Tm5Ir3 (#193)
functional: DFT-r2SCAN
states at the Fermi level: 0.48 per eV per atom

Sr4RhCl3 (#13)
functional: r2SCAN+rVV10
states at the Fermi level: 0.19 per eV per atom

Li7In2 (P-3m1)
functional: DFT-r2SCAN
states at the Fermi level: 0.45 per eV per atom

TaCuAl (#38)
functional: DFT-r2SCAN
states at the Fermi level: 0.40 per eV per atom

NiRh4Zn5 (#123)
functional: DFT-r2SCAN
states at the Fermi level: 0.41 per eV per atom

SrCe2PuAs4 (#10)
functional: r2SCAN+rVV10
states at the Fermi level: 0.63 per eV per atom

Sc5Pt3 (#193)
functional: DFT-r2SCAN
states at the Fermi level: 0.91 per eV per atom

Sc2Cr4In3C3 (C2/c)
functional: DFT-r2SCAN
states at the Fermi level: 0.29 per eV per atom